First-principles data

Task: estimate the r2SCAN+rVV10 result for a gain peak (mostly the antisymmetric deformation of CH3 bonded to C) in the infrared difference spectrum (after less before, reacting groups only, field normal to the surface, 20 cm-1 line width) of the step O-HfCl3* + tBuOH → O-HfCl2(OtBu)* + HCl (earlier: HfCl4 binds at O-H and loses Cl as HCl) on α-cristobalite SiO2(101) with 4.9 single silanols per nm² (1.6 nm² cell) (remark: not checked against measurements; the product may have lower forms).
Answer: infrared intensity gained (per cell, as that of one line of the same height) 5.7 km/mol